Calculated properties

| Formula | Symmetry | Functional | Remark | E_mix (ref. Bi₂O₂Se and Sc₂O₂Se, both I4/mmm) [meV per atom] |
|---|---|---|---|---|
| BiScO₂Se | #63 | SevenNet-0 (machine-learned potential) | doubtful: the cell and its end members may not have kept one structure | 5.362 |
| ScBi3O4Se2 | Amm2 | DFT-PBEsol | doubtful: the cell and its end members may not have kept one structure | 28.52 |
| BiSc₃O₄Se₂ | #38 | MACE-MPA-0 (machine-learned potential) | doubtful: the cell and its end members may not have kept one structure | 35.12 |